Relaxed structures from a DFT study of these cases:
- Ge on Ga's site with added H near the interface of SiO2 on the polar faces of GaN
- Ge on Ga's site near the interface of SiO2 on the polar faces of GaN

They can include metastable forms and reference structures, such as a clean host or a free molecule. Learned potentials proposed many of the starting structures, and made any amorphous part.

A periodic cell (Ga78GeH6N75O73Si33, charge +1), relaxed in HSE06:
266
Lattice="11.4786 0 0 -0.4415 11.4701 0 0.483 -0.349 25.1699" pbc="T T T"
N 8.459 7.216 0.517
N 2.305 8.861 0.451
N 4.593 11.128 0.62
N 9.381 4.196 0.715
N 3.223 5.745 0.729
N 0.12 6.493 0.731
N 5.411 8.023 0.703
N 6.247 4.892 0.758
N 10.71 9.575 0.839
N 1.89 0.472 0.86
N 10.312 1.201 0.92
N 7.196 1.937 0.914
N 1.01 3.48 0.862
N 7.72 10.364 0.864
N 4.109 2.732 0.978
Ga 4.072 9.362 1.218
Ga 8.012 5.445 1.265
Ga 1.881 7.075 1.267
Ga 10.254 7.747 1.255
Ga 7.2 8.557 1.325
Ga 1.03 10.101 1.317
Ga 6.757 0.124 1.391
Ga 3.718 0.894 1.356
Ga 8.976 2.444 1.441
Ga 2.763 4.007 1.439
Ga 11.123 4.752 1.366
Ga 4.997 6.213 1.373
Ga 0.563 1.714 1.501
Ga 5.878 3.198 1.531
Ga 9.455 10.901 1.498
N 4.089 9.328 3.229
N 3.677 0.899 3.343
N 11.145 4.733 3.328
N 8.057 5.506 3.265
N 4.983 6.265 3.322
N 1.897 7.056 3.26
N 10.249 7.784 3.253
N 7.189 8.545 3.287
N 1.021 10.078 3.287
N 6.75 0.129 3.358
N 0.582 1.686 3.426
N 8.95 2.447 3.399
N 5.866 3.201 3.449
N 2.765 3.987 3.378
N 9.417 10.854 3.427
Ga 3.212 5.779 3.945
Ga 0.117 6.531 3.9
Ga 8.506 7.269 3.932
Ga 5.412 8.059 3.904
Ga 2.345 8.825 3.926
Ga 10.742 9.549 3.943
Ga 1.909 0.385 3.962
Ga 10.288 1.179 4.022
Ga 7.19 1.91 4.008
Ga 4.081 2.688 4
Ga 0.997 3.482 3.995
Ga 9.374 4.249 3.96
Ga 6.314 5.006 3.975
Ga 7.636 10.324 3.965
Ga 4.542 11.089 3.956
N 1.894 0.383 5.922
N 7.172 1.921 5.95
N 0.997 3.467 5.931
N 9.369 4.25 5.917
N 6.3 5.011 5.936
N 3.229 5.769 5.904
N 0.124 6.527 5.881
N 8.501 7.282 5.909
N 5.424 8.055 5.893
N 2.351 8.832 5.903
N 10.749 9.559 5.904
N 7.634 10.324 5.935
N 4.544 11.09 5.935
N 10.285 1.166 5.975
N 4.076 2.695 5.957
Ga 3.647 0.895 6.549
Ga 8.94 2.456 6.53
Ga 5.855 3.22 6.546
Ga 2.749 3.995 6.548
Ga 11.146 4.734 6.524
Ga 4.983 6.28 6.54
Ga 1.899 7.041 6.497
Ga 10.27 7.795 6.53
Ga 7.183 8.549 6.538
Ga 4.112 9.312 6.542
Ga 9.418 10.822 6.536
Ga 6.756 0.136 6.559
Ga 0.595 1.675 6.56
Ga 8.054 5.51 6.585
Ga 1.014 10.086 6.57
N 1.924 7.044 8.431
N 6.765 0.14 8.521
N 3.648 0.886 8.506
N 0.612 1.665 8.521
N 8.921 2.452 8.461
N 5.839 3.243 8.499
N 2.727 4.014 8.494
N 11.141 4.713 8.472
N 10.249 7.801 8.49
N 9.431 10.798 8.493
N 8.03 5.508 8.554
N 5.006 6.334 8.553
N 7.139 8.54 8.552
N 4.172 9.271 8.569
N 1.027 10.086 8.554
Ga 10.271 1.171 9.005
Ga 0.148 6.516 8.996
Ga 7.166 1.958 9.123
Ga 4.05 2.722 9.058
Ga 9.376 4.215 9.123
Ga 4.558 11.147 9.131
Ga 1.908 0.394 9.232
Ga 0.975 3.458 9.182
Ga 6.279 4.978 9.246
Ga 3.192 5.771 9.177
Ga 8.52 7.266 9.201
Ge 5.458 8.031 9.191
Ga 2.317 8.78 9.151
Ga 10.75 9.54 9.21
Ga 7.675 10.362 9.168
N 10.234 1.184 10.88
N 3.986 2.756 10.939
N 0.22 6.521 10.86
N 7.122 1.961 11.069
N 9.354 4.207 11.06
N 3.221 5.766 11.09
N 5.478 8.057 11.116
N 2.371 8.797 11.093
N 7.742 10.373 11.106
N 4.536 11.153 11.106
N 0.894 3.429 11.204
N 6.214 4.957 11.247
N 8.505 7.27 11.167
N 10.789 9.483 11.248
N 1.931 0.406 11.284
Ga 4.11 9.359 11.463
Ga 11.1 4.843 11.601
Ga 6.804 0.171 11.699
Ga 3.745 1.054 11.748
Ga 0.432 1.572 11.701
Ga 8.924 2.414 11.653
Ga 5.715 3.113 11.724
Ga 10.35 7.591 11.677
Ga 9.545 10.914 11.672
Ga 2.71 3.99 11.781
Ga 8.021 5.445 11.771
Ga 1.885 6.994 11.786
Ga 4.9 6.242 11.945
Ga 7.29 8.629 11.862
Ga 1.087 10.039 11.93
O 10.61 6.055 13.041
O 10.969 0.34 13.164
O 4.872 2.049 13.197
H 2.747 3.939 13.308
H 1.667 6.927 13.297
O 6.633 -0.158 13.43
O 8.935 1.974 13.407
O 8.18 5.307 13.553
O 7.342 8.935 13.649
O 4.786 6.445 13.748
O 1.483 9.766 13.662
Si 9.825 0.923 14.235
Si 9.598 5.579 14.243
Si 7.059 10.359 14.385
O 8.505 11.098 14.688
Si 4.949 2.419 14.81
O 6.047 3.631 14.872
O 10.148 4.243 14.933
O 3.13 8.063 14.929
Si 2.377 9.49 14.961
O 3.552 10.62 14.97
Si 3.927 6.672 15.109
O 3.496 2.899 15.32
O 2.837 5.462 15.275
O 9.617 6.819 15.276
O 10.576 1.677 15.444
O 5.42 1.19 15.727
O 0.976 3.497 15.662
O 6.108 10.248 15.699
Si 10.89 3.201 15.919
Si 2.486 4.018 15.916
O 7.375 5.821 16.026
Si 4.739 11.073 15.983
Si 6.774 4.3 16.165
O 1.515 9.579 16.305
Si 8.516 6.928 16.445
O 4.792 6.762 16.512
O 7.898 3.278 16.696
O 8.185 8.504 16.662
O 10.488 9.856 16.857
O 5.619 4.43 17.296
O 10.342 3.344 17.45
O 2.609 4.131 17.495
Si 0.479 9.585 17.517
Si 9.014 9.633 17.496
O 4.25 10.8 17.494
O 8.1 10.954 17.68
Si 5.269 5.923 17.843
O 9.115 6.451 17.865
Si 8.817 3.189 18.038
O 0.526 8.158 18.301
O 0.889 10.788 18.536
O 6.602 6.414 18.672
O 8.579 1.804 18.81
Si 2.744 4.863 18.911
O 4.058 5.817 18.897
Si 4.884 -0.19 19.029
Si 8.011 0.305 18.99
O 9.377 9.191 19.015
O 8.353 4.346 19.081
Si 8.132 5.953 19.057
O 6.424 0.265 19.155
O 1.457 5.795 19.21
O 3.994 1.142 19.285
Si 0.986 7.293 19.595
O 2.913 3.643 19.933
O 4.03 10.034 20.005
Si 1.192 -0.146 20.065
O 2.261 8.04 20.244
O 1.646 1.393 20.28
Si 3.126 2.089 20.282
O 8.156 11.078 20.335
O 8.596 6.606 20.449
Si 9.432 10.098 20.363
O 10.698 11.087 20.501
O 11.223 7.133 20.646
Si 2.87 9.367 20.936
O 1.688 10.461 21.049
Si 9.76 7.357 21.289
O 9.463 8.94 21.475
O 3.95 2.19 21.667
O 5.355 0.054 22.347
O 3.244 8.926 22.463
Si 4.825 1.488 22.807
O 9.646 6.756 22.817
O 5.725 8.968 23.434
O 4.934 4.504 23.508
O 1.135 7.65 23.531
O 9.785 2.24 23.637
O 6.029 2.256 23.583
O 11.061 4.605 23.561
O 2.336 5.044 23.578
O 8.368 4.426 23.659
O 6.971 6.571 23.668
O 7.791 -0.241 23.837
O 1.121 1.185 23.756
O 4.27 6.928 23.826
O 8.314 8.639 23.85
Si 2.304 8.701 23.782
Ga 5.606 10.711 23.784
Ga 0.774 5.901 23.932
Si 8.526 7.053 23.941
O 1.664 10.201 23.888
O 9.91 10.653 23.855
O 3.699 1.042 23.958
Ga 6.606 4.013 23.966
Ga 10.854 0.896 24.108
Si 9.796 3.777 24.059
Si 3.783 5.395 24.098
Si 5.736 7.566 24.1
Si 2.319 0.281 24.268
Si 8.445 10.17 24.263
H 1.503 3.076 25.01
H 11.136 9.349 24.994
H 7.65 1.554 25.06
H 4.676 2.399 25.133

A periodic cell (Ga78GeH6N75O73Si33, net moment 1 μB), relaxed in HSE06:
266
Lattice="11.4786 0 0 -0.4415 11.4701 0 0.483 -0.349 25.1699" pbc="T T T"
N 2.303 8.86 0.443
N 8.458 7.215 0.512
N 4.592 11.127 0.613
N 9.38 4.195 0.707
N 6.246 4.89 0.749
N 3.222 5.744 0.721
N 0.118 6.492 0.724
N 5.41 8.021 0.696
N 10.708 9.575 0.831
N 1.889 0.472 0.852
N 10.31 1.2 0.913
N 7.194 1.936 0.906
N 1.008 3.479 0.856
N 7.718 10.364 0.855
N 4.108 2.731 0.971
Ga 4.071 9.36 1.218
Ga 8.011 5.444 1.266
Ga 1.88 7.073 1.267
Ga 10.253 7.746 1.257
Ga 7.199 8.557 1.325
Ga 1.028 10.1 1.317
Ga 6.756 0.124 1.391
Ga 3.716 0.893 1.357
Ga 8.975 2.443 1.44
Ga 2.762 4.005 1.438
Ga 11.121 4.751 1.366
Ga 4.996 6.211 1.371
Ga 0.561 1.713 1.5
Ga 5.876 3.196 1.528
Ga 9.453 10.9 1.496
N 10.248 7.783 3.246
N 4.088 9.325 3.218
N 3.675 0.897 3.334
N 11.143 4.731 3.322
N 8.055 5.504 3.258
N 4.982 6.262 3.312
N 1.895 7.054 3.251
N 7.189 8.543 3.278
N 1.019 10.077 3.279
N 6.749 0.128 3.35
N 0.58 1.685 3.42
N 8.948 2.446 3.392
N 5.864 3.199 3.441
N 2.764 3.985 3.371
N 9.415 10.852 3.42
Ga 3.212 5.777 3.946
Ga 0.117 6.53 3.903
Ga 8.504 7.268 3.935
Ga 5.41 8.056 3.905
Ga 2.345 8.823 3.927
Ga 10.741 9.547 3.945
Ga 1.908 0.383 3.965
Ga 10.286 1.177 4.023
Ga 7.188 1.908 4.01
Ga 4.079 2.685 4.002
Ga 0.996 3.481 3.996
Ga 9.372 4.248 3.962
Ga 6.312 5.005 3.978
Ga 7.634 10.322 3.969
Ga 4.54 11.086 3.957
N 1.893 0.381 5.915
N 7.17 1.919 5.944
N 0.995 3.464 5.926
N 9.367 4.248 5.912
N 6.299 5.009 5.929
N 3.228 5.766 5.896
N 0.124 6.525 5.875
N 8.5 7.28 5.902
N 5.424 8.051 5.878
N 2.352 8.829 5.889
N 10.748 9.557 5.897
N 7.632 10.322 5.927
N 4.543 11.086 5.921
N 10.284 1.164 5.968
N 4.074 2.692 5.951
Ga 8.937 2.454 6.534
Ga 11.146 4.733 6.529
Ga 4.981 6.281 6.549
Ga 1.902 7.042 6.504
Ga 10.269 7.794 6.534
Ga 7.178 8.547 6.545
Ga 4.114 9.307 6.549
Ga 9.416 10.819 6.539
Ga 6.75 0.132 6.566
Ga 3.649 0.888 6.556
Ga 0.594 1.672 6.563
Ga 5.853 3.219 6.551
Ga 2.748 3.993 6.552
Ga 8.052 5.509 6.589
Ga 1.017 10.081 6.575
N 1.926 7.047 8.426
N 6.758 0.135 8.514
N 3.648 0.877 8.501
N 0.608 1.663 8.517
N 8.918 2.451 8.458
N 5.836 3.242 8.496
N 2.725 4.009 8.489
N 11.14 4.713 8.469
N 5.002 6.333 8.542
N 10.247 7.799 8.486
N 7.135 8.539 8.54
N 4.175 9.263 8.535
N 1.031 10.08 8.543
N 9.432 10.796 8.486
N 8.027 5.507 8.551
Ga 10.267 1.168 9.008
Ga 0.154 6.52 8.999
Ga 7.159 1.95 9.125
Ga 4.048 2.712 9.06
Ga 9.373 4.215 9.127
Ga 1.909 0.386 9.23
Ga 0.975 3.455 9.185
Ga 3.193 5.771 9.177
Ga 8.511 7.27 9.204
Ge 5.445 8.038 9.219
Ga 2.346 8.787 9.181
Ga 10.757 9.539 9.21
Ga 7.669 10.359 9.162
Ga 4.549 11.111 9.165
Ga 6.271 4.982 9.251
N 10.23 1.18 10.88
N 3.981 2.754 10.938
N 0.219 6.516 10.86
N 7.126 1.962 11.064
N 9.354 4.205 11.061
N 3.223 5.76 11.087
N 5.495 8.033 11.097
N 2.383 8.797 11.08
N 7.737 10.372 11.094
N 4.536 11.142 11.09
N 0.892 3.424 11.199
N 6.213 4.951 11.247
N 8.511 7.269 11.168
N 10.788 9.485 11.239
N 1.925 0.4 11.273
Ga 11.103 4.843 11.599
Ga 6.775 0.159 11.675
Ga 3.756 1.028 11.709
Ga 0.433 1.562 11.696
Ga 8.919 2.41 11.655
Ga 5.713 3.11 11.721
Ga 10.352 7.596 11.665
Ga 9.538 10.905 11.668
Ga 2.712 3.993 11.78
Ga 8.018 5.447 11.767
Ga 1.9 7.021 11.771
Ga 7.26 8.625 11.843
Ga 4.906 6.274 11.93
Ga 4.114 9.346 11.866
Ga 1.115 10.014 11.912
O 10.62 6.044 13.048
O 10.964 0.339 13.164
O 4.877 2.071 13.199
H 2.719 3.933 13.308
H 1.675 6.905 13.282
O 6.704 -0.059 13.433
O 8.97 2.012 13.419
O 8.183 5.31 13.555
O 7.366 8.979 13.627
O 1.436 9.756 13.675
O 4.784 6.421 13.752
Si 9.835 0.934 14.238
Si 9.601 5.582 14.241
Si 7.071 10.397 14.367
O 8.517 11.12 14.725
Si 4.953 2.425 14.805
O 6.053 3.634 14.888
Si 2.367 9.488 14.947
O 10.139 4.258 14.967
O 3.123 8.062 14.966
O 3.516 10.642 14.997
Si 3.928 6.675 15.104
O 3.502 2.906 15.328
O 2.834 5.47 15.289
O 9.613 6.829 15.273
O 10.592 1.683 15.453
O 5.413 1.197 15.733
O 0.978 3.508 15.675
O 6.099 10.257 15.669
Si 10.893 3.206 15.928
Si 2.491 4.023 15.916
O 7.379 5.818 16.04
Si 4.733 11.078 15.972
Si 6.779 4.296 16.177
O 1.504 9.572 16.302
Si 8.518 6.931 16.444
O 4.8 6.755 16.513
O 7.903 3.276 16.712
O 8.176 8.504 16.672
O 10.478 9.863 16.868
O 5.632 4.426 17.317
O 10.351 3.339 17.466
O 2.616 4.129 17.5
Si 0.476 9.586 17.511
Si 9.003 9.637 17.499
O 4.277 10.797 17.497
O 8.087 10.955 17.695
Si 5.275 5.924 17.843
O 9.119 6.455 17.866
Si 8.825 3.19 18.048
O 0.516 8.163 18.308
O 0.891 10.789 18.533
O 6.605 6.418 18.681
O 8.583 1.808 18.829
Si 2.75 4.865 18.909
O 4.064 5.819 18.902
Si 4.889 -0.187 19.028
Si 8.01 0.311 19.005
O 9.365 9.191 19.02
O 8.362 4.351 19.09
Si 8.136 5.957 19.057
O 6.424 0.278 19.183
O 1.462 5.797 19.21
O 3.991 1.142 19.278
Si 0.988 7.295 19.593
O 2.913 3.646 19.936
O 4.032 10.038 20.007
Si 1.194 -0.145 20.059
O 2.263 8.042 20.241
O 1.647 1.394 20.277
Si 3.127 2.09 20.276
O 8.159 11.082 20.349
Si 9.433 10.099 20.365
O 8.6 6.611 20.451
O 10.7 11.088 20.497
O 11.229 7.129 20.65
Si 2.871 9.37 20.935
O 1.689 10.463 21.047
Si 9.766 7.358 21.29
O 9.476 8.942 21.477
O 3.956 2.187 21.659
O 5.351 0.047 22.349
O 3.243 8.925 22.461
Si 4.826 1.484 22.802
O 9.649 6.757 22.817
O 5.727 8.966 23.425
O 4.932 4.5 23.503
O 1.133 7.65 23.524
O 9.789 2.24 23.625
O 6.032 2.254 23.571
O 8.367 4.42 23.647
O 11.06 4.604 23.553
O 2.336 5.048 23.568
O 1.119 1.183 23.747
O 6.973 6.571 23.662
O 7.789 -0.243 23.826
O 4.274 6.924 23.817
O 8.316 8.64 23.841
Si 2.301 8.701 23.78
Ga 5.603 10.707 23.787
O 9.908 10.655 23.845
Ga 0.772 5.901 23.931
Si 8.527 7.055 23.94
O 1.663 10.203 23.88
O 3.695 1.046 23.95
Ga 6.606 4.011 23.964
Ga 10.854 0.896 24.106
Si 9.795 3.777 24.053
Si 3.783 5.393 24.094
Si 5.737 7.565 24.096
Si 2.317 0.281 24.264
Si 8.444 10.171 24.258
H 1.501 3.075 25.004
H 11.134 9.347 24.987
H 7.649 1.552 25.052
H 4.672 2.398 25.126

A periodic cell (Ga78GeH6N75O73Si33, charge -1), relaxed in HSE06:
266
Lattice="11.4786 0 0 -0.4415 11.4701 0 0.483 -0.349 25.1699" pbc="T T T"
N 2.301 8.859 0.434
N 8.457 7.215 0.507
N 4.591 11.125 0.605
N 9.378 4.194 0.696
N 6.246 4.888 0.739
N 3.221 5.742 0.711
N 0.116 6.489 0.714
N 5.409 8.021 0.687
N 1.887 0.471 0.844
N 1.006 3.478 0.846
N 10.707 9.573 0.822
N 7.716 10.363 0.846
N 10.309 1.2 0.903
N 7.194 1.935 0.896
N 4.107 2.729 0.96
Ga 4.07 9.358 1.217
Ga 8.01 5.442 1.264
Ga 1.878 7.071 1.264
Ga 10.253 7.745 1.256
Ga 7.197 8.556 1.324
Ga 1.026 10.098 1.316
Ga 6.754 0.124 1.389
Ga 3.715 0.892 1.355
Ga 8.973 2.443 1.437
Ga 2.76 4.003 1.433
Ga 11.12 4.749 1.363
Ga 4.995 6.209 1.367
Ga 0.56 1.713 1.497
Ga 5.875 3.194 1.522
Ga 9.453 10.899 1.492
N 8.055 5.502 3.249
N 1.894 7.052 3.24
N 10.247 7.781 3.237
N 4.087 9.323 3.208
N 6.748 0.127 3.341
N 3.675 0.895 3.325
N 11.142 4.73 3.314
N 4.982 6.259 3.302
N 7.188 8.541 3.27
N 1.019 10.075 3.271
N 0.579 1.684 3.411
N 8.948 2.445 3.382
N 5.863 3.198 3.43
N 2.762 3.983 3.361
N 9.415 10.851 3.409
Ga 3.211 5.775 3.944
Ga 0.116 6.528 3.904
Ga 8.504 7.266 3.934
Ga 5.41 8.054 3.906
Ga 2.345 8.82 3.927
Ga 10.74 9.546 3.944
Ga 1.907 0.382 3.963
Ga 10.285 1.176 4.022
Ga 7.186 1.908 4.008
Ga 4.079 2.684 4.001
Ga 0.995 3.479 3.995
Ga 9.371 4.246 3.963
Ga 6.311 5.002 3.978
Ga 7.634 10.321 3.966
Ga 4.539 11.083 3.958
N 1.891 0.38 5.904
N 7.169 1.919 5.934
N 4.074 2.69 5.941
N 0.994 3.462 5.919
N 9.367 4.247 5.906
N 6.3 5.006 5.92
N 3.226 5.762 5.884
N 0.123 6.523 5.867
N 8.501 7.277 5.893
N 5.425 8.047 5.866
N 2.353 8.826 5.879
N 10.748 9.554 5.887
N 7.633 10.321 5.914
N 4.541 11.082 5.91
N 10.282 1.163 5.959
Ga 8.935 2.452 6.536
Ga 11.146 4.732 6.532
Ga 1.903 7.04 6.506
Ga 10.269 7.792 6.537
Ga 7.179 8.546 6.546
Ga 9.416 10.816 6.541
Ga 6.749 0.129 6.564
Ga 3.648 0.885 6.557
Ga 0.593 1.669 6.566
Ga 5.852 3.217 6.556
Ga 2.748 3.991 6.554
Ga 8.05 5.508 6.594
Ga 4.98 6.278 6.551
Ga 4.116 9.302 6.56
Ga 1.018 10.078 6.575
N 1.928 7.042 8.418
N 6.761 0.134 8.497
N 3.644 0.875 8.489
N 0.604 1.662 8.511
N 8.918 2.451 8.453
N 5.835 3.24 8.493
N 2.723 4.004 8.484
N 11.139 4.712 8.465
N 8.026 5.506 8.548
N 4.998 6.323 8.524
N 10.248 7.797 8.481
N 7.141 8.538 8.52
N 4.182 9.254 8.527
N 1.032 10.079 8.527
N 9.435 10.795 8.479
Ga 10.264 1.165 9.011
Ga 0.159 6.521 9.004
Ga 7.156 1.944 9.129
Ga 4.047 2.706 9.064
Ga 9.371 4.215 9.133
Ga 1.907 0.379 9.227
Ga 0.974 3.453 9.188
Ga 3.195 5.771 9.178
Ga 8.508 7.273 9.212
Ge 5.453 8.027 9.233
Ga 2.353 8.786 9.204
Ga 10.765 9.538 9.214
Ga 7.667 10.355 9.155
Ga 4.549 11.101 9.178
Ga 6.265 4.984 9.262
N 10.225 1.177 10.881
N 3.973 2.76 10.94
N 0.216 6.505 10.862
N 7.136 1.968 11.059
N 9.354 4.205 11.062
N 3.225 5.757 11.083
N 5.555 7.968 11.066
N 2.359 8.787 11.072
N 7.731 10.372 11.079
N 4.545 11.177 11.067
N 0.89 3.42 11.196
N 8.527 7.267 11.171
N 10.782 9.49 11.234
N 1.916 0.395 11.261
N 6.214 4.94 11.253
Ga 11.103 4.84 11.602
Ga 6.755 0.154 11.656
Ga 3.756 1.012 11.672
Ga 0.43 1.555 11.69
Ga 8.917 2.41 11.66
Ga 5.713 3.103 11.72
Ga 10.362 7.602 11.654
Ga 9.527 10.898 11.666
Ga 2.712 3.999 11.781
Ga 8.015 5.45 11.767
Ga 1.911 7.038 11.765
Ga 7.243 8.624 11.83
Ga 4.91 6.298 11.924
Ga 1.135 9.996 11.906
Ga 4.127 9.351 12.194
O 10.637 6.027 13.063
O 10.955 0.336 13.168
O 4.889 2.096 13.205
H 2.692 3.936 13.31
H 1.685 6.87 13.274
O 6.781 0.024 13.428
O 9.007 2.052 13.433
O 8.189 5.312 13.559
O 7.42 9.023 13.608
O 1.391 9.748 13.692
O 4.771 6.397 13.763
Si 9.842 0.947 14.246
Si 9.606 5.584 14.245
Si 7.087 10.429 14.35
Si 4.961 2.43 14.805
O 8.524 11.148 14.77
O 6.062 3.637 14.911
Si 2.351 9.484 14.945
O 10.131 4.276 15.014
O 3.101 8.055 15.031
Si 3.923 6.676 15.108
O 3.467 10.668 15.056
O 3.51 2.908 15.338
O 2.829 5.472 15.315
O 9.607 6.84 15.273
O 10.605 1.689 15.467
O 6.087 10.262 15.632
O 5.414 1.201 15.738
O 0.98 3.513 15.694
Si 10.897 3.21 15.944
Si 2.497 4.021 15.923
Si 4.73 11.082 15.97
O 7.385 5.813 16.06
Si 6.786 4.291 16.196
O 1.472 9.565 16.301
Si 8.519 6.934 16.447
O 4.809 6.745 16.52
O 7.91 3.27 16.735
O 8.162 8.502 16.686
O 10.454 9.88 16.892
O 5.646 4.421 17.345
O 10.361 3.331 17.49
O 2.626 4.115 17.512
Si 0.459 9.593 17.51
Si 8.978 9.643 17.511
O 4.325 10.798 17.514
O 8.052 10.954 17.722
Si 5.28 5.923 17.85
O 9.124 6.461 17.873
Si 8.835 3.189 18.066
O 0.496 8.174 18.322
O 0.887 10.794 18.533
O 6.608 6.421 18.696
O 8.594 1.81 18.857
Si 2.753 4.867 18.91
O 4.069 5.818 18.913
Si 4.896 -0.176 19.038
Si 8.003 0.32 19.034
O 9.34 9.191 19.032
O 8.374 4.355 19.105
Si 8.141 5.961 19.061
O 6.42 0.311 19.237
O 1.466 5.804 19.203
O 3.978 1.144 19.272
Si 0.987 7.299 19.592
O 2.904 3.653 19.95
O 4.031 10.047 20.015
Si 1.19 -0.142 20.057
O 2.263 8.048 20.238
O 1.64 1.398 20.282
Si 3.121 2.094 20.274
Si 9.43 10.099 20.373
O 8.157 11.084 20.374
O 8.605 6.616 20.457
O 10.697 11.091 20.495
O 11.237 7.12 20.659
Si 2.869 9.375 20.934
O 1.684 10.466 21.047
Si 9.773 7.357 21.294
O 9.492 8.942 21.485
O 3.958 2.183 21.653
O 5.349 0.042 22.348
O 3.241 8.927 22.46
Si 4.825 1.48 22.798
O 9.654 6.756 22.821
O 5.729 8.963 23.414
O 4.931 4.497 23.493
O 11.06 4.601 23.541
O 1.132 7.649 23.516
O 9.792 2.239 23.611
O 6.032 2.252 23.563
O 8.365 4.413 23.632
O 2.336 5.05 23.557
O 1.118 1.181 23.736
O 6.975 6.57 23.655
O 7.787 -0.246 23.814
O 4.276 6.922 23.806
O 8.315 8.641 23.833
Si 2.298 8.701 23.779
Ga 5.601 10.702 23.788
O 9.905 10.656 23.835
O 3.691 1.046 23.942
Ga 0.771 5.9 23.927
Si 8.528 7.057 23.94
O 1.657 10.202 23.872
Si 9.794 3.775 24.045
Ga 6.604 4.009 23.96
Ga 10.853 0.896 24.102
Si 3.782 5.392 24.087
Si 5.738 7.563 24.09
Si 2.314 0.28 24.258
Si 8.442 10.171 24.252
H 7.648 1.549 25.043
H 1.498 3.073 24.995
H 11.134 9.344 24.978
H 4.669 2.395 25.117
